DFT results

SCAN predicts that a neutral N vacancy (next to 4 Ga) in InGa4N5 [I-4] (30-atom cell, from the pure elements) (remark: doubtful: it includes the strain energy of another functional's geometry) has a defect formation energy of 4.11 eV.
PBEsol predicts that a neutral aluminum vacancy in ordered Al<sub>0.75</sub>Ga<sub>0.25</sub>As [P-43m] (32-atom cell, chemical potentials of the pure elements) has a defect formation energy of 4.03 eV.